First-principles data

Q: What does HISS give for the (100) surface of K2PtH4 (P42/mnm) (11.1 Å film)?
A: The ionization energy is 5.84 eV.

Task: estimate the GGA-PBEsol result for the (101) face of BaSe2Zn (P4_2/m) (slab thickness = 4.3 Å).
Answer: ionization energy 5.12 eV

Task: estimate the GGA-PBEsol result for the (11-20) face of Cd2MgSe5Zn2 (R3m) (slab thickness = 4.1 Å).
Answer: ionization energy 5.86 eV

Task: estimate the r²SCAN+SOC result for the (11-20) face of Br6CdInTl (P312) (slab thickness = 14.0 Å).
Answer: ionization energy 7.26 eV